Computed values

Task: estimate the r2SCAN+rVV10 result for BaCaIr2Si2 (P4mm).
Answer: Ca quadrupolar coupling magnitude 0.849 MHz, highest Ca NQR frequency 0.182 MHz, Ir-site Vzz 10.0 ×10²¹ V/m², quadrupole asymmetry parameter for iridium 0.32, Ir quadrupolar coupling magnitude 197 MHz and highest Ir NQR frequency 100 MHz

Q: What does r2SCAN meta-GGA give for CaLa2Mg5 (I4/mmm)?
A: The La quadrupolar coupling magnitude is 45.4 MHz and the highest La NQR frequency is 9.74 MHz.

Q: What does r2SCAN+rVV10 give for monoclinic Cs3RbAu2Bi2 (Pm)?
A: The Au quadrupolar coupling magnitude is 610 MHz and the highest Au NQR frequency is 307 MHz.

Q: What does r2SCAN meta-GGA give for tetragonal BaIrZn2Al (P4/mmm)?
A: The Ir quadrupolar coupling magnitude is 108 MHz and the highest Ir NQR frequency is 53.8 MHz.

Q: What does r2SCAN meta-GGA give for tetragonal MgAu2Al (P4/mmm)?
A: The Au quadrupolar coupling magnitude is 12.9 MHz and the highest Au NQR frequency is 6.47 MHz.

Q: What does r2SCAN meta-GGA give for orthorhombic MoPd4Au (Pmmm)?
A: The Au quadrupolar coupling magnitude is 32.4 MHz and the highest Au NQR frequency is 16.2 MHz.

Task: estimate the r2SCAN meta-GGA result for La3AuAl3Sn2 (P-62m).
Answer: Au quadrupolar coupling magnitude 74.0 MHz and highest Au NQR frequency 37.0 MHz

Q: What does r2SCAN meta-GGA give for tetragonal La2Ni3IrSn4 (P-4m2)?
A: The Ir quadrupolar coupling magnitude is 196 MHz and the highest Ir NQR frequency is 98.1 MHz.

Q: What does r2SCAN meta-GGA give for orthorhombic PdAu2Zn4 (Cmmm)?
A: The Au quadrupolar coupling magnitude is 147 MHz and the highest Au NQR frequency is 74.0 MHz.

Task: estimate the r2SCAN meta-GGA result for monoclinic BaAuSn2 (C2/c).
Answer: Au quadrupolar coupling magnitude 143 MHz and highest Au NQR frequency 75.1 MHz

Q: What does r2SCAN+rVV10 give for triclinic C15H12AuNO2 (P-1)?
A: The Au quadrupolar coupling magnitude is 1227 MHz and the highest Au NQR frequency is 615 MHz.

Q: What does r2SCAN meta-GGA give for rhombohedral Sc4Ni2Ir (R-3m)?
A: The Ir quadrupolar coupling magnitude is 23.9 MHz and the highest Ir NQR frequency is 11.9 MHz.

Q: What does r2SCAN meta-GGA give for tetragonal SrIr2GeAs (I4mm)?
A: The Ir quadrupolar coupling magnitude is 117 MHz and the highest Ir NQR frequency is 59.1 MHz.

Q: What does r2SCAN+rVV10 give for Sr6NiIr (C2/m)?
A: The Ir quadrupolar coupling magnitude is 16.9 MHz and the highest Ir NQR frequency is 8.44 MHz.

Q: What does r2SCAN meta-GGA give for L10 MnIr?
A: The Ir quadrupolar coupling magnitude is 247 MHz and the highest Ir NQR frequency is 123 MHz.

Task: estimate the r2SCAN meta-GGA result for La8RuIr2Pt (P2/m).
Answer: Ir quadrupolar coupling magnitude 302 MHz, highest Ir NQR frequency 168 MHz, Pt-site Vzz 18.5 ×10²¹ V/m² and quadrupole asymmetry parameter for platinum 0.90

Task: estimate the r2SCAN meta-GGA result for cubic HfAu3Al (Pm-3m).
Answer: Hf quadrupolar coupling magnitude 996 MHz and highest Hf NQR frequency 213 MHz

Q: What does r2SCAN+rVV10 give for triclinic C11H7AuIN (P-1)?
A: The Au quadrupolar coupling magnitude is 831 MHz and the highest Au NQR frequency is 416 MHz.

Q: What does r2SCAN meta-GGA give for monoclinic La6RuAu2 (P21/c)?
A: The Au quadrupolar coupling magnitude is 165 MHz and the highest Au NQR frequency is 95.0 MHz.

Q: What does r2SCAN+rVV10 give for trigonal CH6Cl3HgN (P32)?
A: The Hg quadrupolar coupling magnitude is 369 MHz and the highest Hg NQR frequency is 185 MHz.

Q: What does r2SCAN meta-GGA give for orthorhombic La2IrSn (Cmcm)?
A: The Ir quadrupolar coupling magnitude is 1106 MHz and the highest Ir NQR frequency is 553 MHz.

Task: estimate the r2SCAN meta-GGA result for trigonal Mn2Os(CN)6 (manganese hexacyanoosmate(II)) (P-31m).
Answer: Os quadrupolar coupling magnitude 192 MHz, highest Os NQR frequency 95.9 MHz, C-site Vzz -6.89 ×10²¹ V/m² and quadrupole asymmetry parameter for carbon 0.15

Task: estimate the r2SCAN meta-GGA result for Ca5GaAl2 (I4/mcm).
Answer: Al quadrupolar coupling magnitude 9.22 MHz and highest Al NQR frequency 2.76 MHz

Task: estimate the r2SCAN meta-GGA result for orthorhombic CaLaPtAu (Amm2).
Answer: Au quadrupolar coupling magnitude 113 MHz and highest Au NQR frequency 59.5 MHz